First-principles data

formula  symmetry  method  magnetic moment [μB per atom]
tetragonal Zr3FeZn2  P4/mmm  DFT (LDA)  0.08